Simulation summary

Calculations on Heusler FeCo2Ge with DFT (PBEsol) (remark: doubtful) yield a near-Fermi-level density of states (DOS, window half-width ≈ 0.4 eV) of 0.742 states/eV per atom and a spin polarization ratio near the Fermi energy of -44.92 %.